First-principles data

[vdW-DF-cx] hexagonal AlNiZr in P-62m, #189, gallium-for-aluminum substitution, 16.7% Ga: density of states within about 0.4 eV of the Fermi level = 0.581 states/eV per atom